When AlB2-type YB2 in P6/mmm is calculated with r²SCAN, the lowest zone-center optical phonon frequency (negative if imaginary) is 351.4 cm^-1.
We ran PET-OMat-S (machine-learned potential) on VW2Si6 in C2/m and found that its lowest zone-center optical phonon frequency (negative if imaginary) is 125.5 cm^-1.
When GaAlN2 in P3m1 is calculated with PET-MAD-S 1.6+D3(BJ) (machine-learned potential), the lowest zone-center optical phonon frequency (negative if imaginary) is 190.2 cm^-1.
When rutile tin dioxide in P4₂/mnm is calculated with PET-OMat-S (machine-learned potential), the lowest zone-center optical phonon frequency (negative if imaginary) is 19.33 cm^-1.
When thallium bismuth sulfide in R3̄m is calculated with r²SCAN, the lowest zone-center optical phonon frequency (negative if imaginary) is 38.94 cm^-1.
We ran GGA-PBE on LaYOsMg intermetallic in F4̄3m (remark: doubtful) and found that its lowest zone-center optical phonon frequency (negative if imaginary) is 49.39 cm^-1.
When ordered ZnS₀.₅Te₀.₅ in R3m (under uniaxial strain of +2.25% in the [0001] direction, other dimensions fixed) is calculated with MACE-MPA-0 (machine-learned potential), the lowest zone-center optical phonon frequency (negative if imaginary) is 53.19 cm^-1.
When TiPdSn intermetallic in F4̄3m (at the lattice parameters of HfPdSn) is calculated with GGA-PBEsol, the lowest zone-center optical phonon frequency (negative if imaginary) is 169.0 cm^-1 and the birefringence Δn (n_e − n_o) is 0.000.
When hcp Cu in P63/mmc (+2% biaxial strain in the (11-20) plane) is calculated with GFN1-xTB (tight binding), the lowest zone-center optical phonon frequency (negative if imaginary) is 54.16 cm^-1.
When the potassium tantalum oxide K₃TaO₈ in I4̄2m (under biaxial strain of +1.5% in the (001) plane, other dimensions fixed) is calculated with GGA-PBEsol, the lowest zone-center optical phonon frequency (negative if imaginary) is 24.30 cm^-1, the average electronic part of the relative permittivity is 2.702, the direction-averaged n(0) is 1.644 and the birefringence Δn (n_e − n_o) is 0.007.
We ran PET-OMat-S (machine-learned potential) on ordered Zr₀.₅Ti₀.₅O₂ in P4̄m2 (under an applied pressure of 5 GPa) and found that its lowest zone-center optical phonon frequency (negative if imaginary) is -137.5 cm^-1.
We ran GGA-PBEsol on a sheet of GaSe (+1.2% biaxial strain in its plane) and found that its lowest zone-center optical phonon frequency (negative if imaginary) is 54.17 cm^-1.
We ran SevenNet-l3i5 (machine-learned potential) on the titanium aluminum nitride TiAl₃N₄ in P4̄3m and found that its lowest zone-center optical phonon frequency (negative if imaginary) is 214.2 cm^-1.
When W2MoO9 in Cmmm is calculated with GGA-PBE, the lowest zone-center optical phonon frequency (negative if imaginary) is -404.2 cm^-1.
We ran GGA-PBEsol on AlBN₂ in R3m (uniaxially strained by +0.5% along [0001]) and found that its lowest zone-center optical phonon frequency (negative if imaginary) is 300.9 cm^-1, its average electronic part of the relative permittivity is 4.897, its direction-averaged n(0) is 2.213 and its birefringence Δn (n_e − n_o) is -0.005.
When ordered AlP₀.₅Sb₀.₅ in R3m (under biaxial strain of +1.6% in the (0001) plane) is calculated with GGA-PBEsol, the lowest zone-center optical phonon frequency (negative if imaginary) is 70.64 cm^-1.
When β-silicon nitride in P6₃/m (under biaxial strain of +1.2% in the (0001) plane) is calculated with GGA-PBEsol, the lowest zone-center optical phonon frequency (negative if imaginary) is 181.6 cm^-1.
When Si in Ia-3 is calculated with PET-MAD-S 1.6 (machine-learned potential), the lowest zone-center optical phonon frequency (negative if imaginary) is 173.5 cm^-1.
When KF in Fm-3m (+1.6% biaxial strain in the (001) plane) is calculated with r²SCAN, the lowest zone-center optical phonon frequency (negative if imaginary) is 171.9 cm^-1.
We ran SevenNet-l3i5 (machine-learned potential) on the cesium platinum gold hydride Cs₂PtAuH₆ in Fm3̄m and found that its lowest zone-center optical phonon frequency (negative if imaginary) is 26.77 cm^-1.
When WC-type niobium nitride (under uniaxial strain of +1% in the [0001] direction, other dimensions fixed) is calculated with MACE-MPA-0 (machine-learned potential), the lowest zone-center optical phonon frequency (negative if imaginary) is 512.2 cm^-1.
We ran GGA-PBE on B₂NP in R3m (under biaxial strain of +0.75% in the (0001) plane) and found that its lowest zone-center optical phonon frequency (negative if imaginary) is 296.1 cm^-1.
We ran Stillinger-Weber (force field) on Cd₂Hg₂S₃Se in P3m1 (under biaxial strain of -1% in the (101̄0) plane) and found that its lowest zone-center optical phonon frequency (negative if imaginary) is 43.44 cm^-1.
We ran PBE+D3(BJ) on ordered Ga₀.₅Al₀.₅Sb in P3m1 and found that its lowest zone-center optical phonon frequency (negative if imaginary) is 39.46 cm^-1.
We ran MACE-MPA-0 (machine-learned potential) on LaB₅C in P4mm and found that its lowest zone-center optical phonon frequency (negative if imaginary) is 161.4 cm^-1.
When ScAlN2 in P3m1 (on the lattice of InAlN2) is calculated with GGA-PBEsol, the lowest zone-center optical phonon frequency (negative if imaginary) is 184.6 cm^-1, the average electronic part of the relative permittivity is 5.969, the direction-averaged n(0) is 2.443 and the birefringence Δn (n_e − n_o) is -0.018.
We ran PBE+D3(BJ) on ordered W₀.₂₅Mo₀.₇₅S₂ in P6̄m2 and found that its lowest zone-center optical phonon frequency (negative if imaginary) is 21.82 cm^-1.
When orthorhombic tridymite (SiO2) in C2221 is calculated with GGA-PBE, the lowest zone-center optical phonon frequency (negative if imaginary) is 35.41 cm^-1.
When Ti₅C₂N₃ in C2/m is calculated with PET-OMat-S (machine-learned potential), the lowest zone-center optical phonon frequency (negative if imaginary) is 232.3 cm^-1.
We ran GGA-PBEsol on ScNiBi in F-43m (on the lattice of ScNiSb) and found that its lowest zone-center optical phonon frequency (negative if imaginary) is 202.0 cm^-1.
When SiGe7 in P-43m (+2% biaxial strain in the (110) plane, other dimensions held) is calculated with r²SCAN, the lowest zone-center optical phonon frequency (negative if imaginary) is 86.10 cm^-1.
As measured, unstrained LiBr (Fm-3m) has an electronic permittivity of 3.17. As measured, unstrained LiBr (cubic, Fm-3m) has a refractive index of 1.784 (at 589 nm). When wurtzite lithium bromide (under uniaxial strain of -4.5% in the [11̄00] direction, other dimensions fixed) is calculated with GGA-PBEsol, the lowest zone-center optical phonon frequency (negative if imaginary) is 35.47 cm^-1, the average electronic part of the relative permittivity is 2.910 and the direction-averaged n(0) is 1.706.